DFT results

Q: What does PBEsol on HSE06 geometries give for a pair made of an Al-site vacancy and a Si dopant on an Al site (VAl–SiAl) in corundum (aluminum oxide) (0 charge state, S = 1, near-C1 symmetry)?
A: The integrated spin density summed over all Al sites is -0.01 electrons, the integrated spin density summed over all O sites is 2.01 electrons and the integrated spin density summed over all Si sites is 0.00 electrons.

Task: estimate the r2SCAN on HSE06 geometries result for a vacancy of N in wurtzite AlN [P63mc] (charge 0, spin 1/2, about Cs symmetry).
Answer: integrated spin density summed over all Al sites 0.71 electrons and integrated spin density summed over all N sites 0.29 electrons